When ordered PdIn0.5Ga0.5 (No. 225) (on the lattice of Pd2InAl) is calculated with HSE06, the density of states within about 0.2 eV of the Fermi level is 0.306 states/eV per atom and the mean Fermi velocity is 11.25 10⁵ m/s.

We ran HSE06 on Al1 Ga3 O8 Ti1 (No. 8) (at 10 GPa) and found that its calculated band gap is 4.46 eV.

When ordered Cu2ZrSe1.5S1.5 (No. 8) (-4.5% biaxial strain in the (001) plane, other dimensions held) is calculated with PBEsol (remark: without LO-TO splitting), the highest zone-center phonon frequency is 367 cm-1.

When ordered Mg0.2Hg0.8S0.2Te0.8 (No. 119) (at 4.5 GPa) is calculated with HSE06, the volume is 30.3 Å³/atom.

When Al1 Cu1 Mg2 S4 (No. 82) is calculated with HSE06, the formation energy is -1.27 eV/atom.

We ran r2SCAN on Hf1 Mo3 Nb2 (No. 38) and found that its density is 10.49 g/cm³, its mean distance to the nearest neighbour is 2.707 Å, its lattice constant a is 3.219 Å, its lattice constant b is 4.722 Å, its lattice constant c is 13.59 Å and its mean distance from the Hf site to its 14 nearest neighbours is 3.037 Å.

We ran HSE06 on Co2 Pb1 Sn3 (No. 42) and found that its density of states within about 0.4 eV of the Fermi level is 0.366 states/eV per atom and its highest zone-centre vibration of the computed cell is 215.1 cm⁻¹.

We ran PET-OMat-S (machine-learned potential) on stannite-type Cu2HgGeS4 and found that its lowest optical phonon at the zone centre (negative if imaginary) is 45.84 cm⁻¹.

We ran r2SCAN on Ir2 Sc3 Sn3 (No. 189) and found that its density of states within about 0.2 eV of the Fermi level is 0.343 states/eV per atom.

We ran PBEsol on Nb3 W5 (No. 229) and found that its volume is 16.3 Å³/atom.

We ran optPBE-vdW on Al1 C4 Hf2 Nb1 (No. 47) and found that its density of states within about 0.2 eV of the Fermi level is 0.144 states/eV per atom.

We ran r2SCAN0 on Ag2CdGeTe4 (I-42m) and found that its calculated smallest direct gap is 1.318 eV.

When La3Au3SbP2H3 (R3) is calculated with HSE06 (remark: without LO-TO splitting), the highest zone-center phonon frequency is 1244 cm-1.

When AlYO3 (R-3) is calculated with WC, the calculated smallest direct gap is 4.815 eV.

When TiAl3-type Pd3In (No. 139) (+1% biaxial strain in the (110) plane) is calculated with PET-OMAD-S (machine-learned potential), the volume is 15.8 Å³/atom.

When TiNbC2 (R-3m) is calculated with r2SCAN, the resistivity times mean free path, ρλ (in the basal plane) is 9.856 10⁻¹⁶ Ω m² and the resistivity times mean free path, ρλ (along c) is 9.635 10⁻¹⁶ Ω m².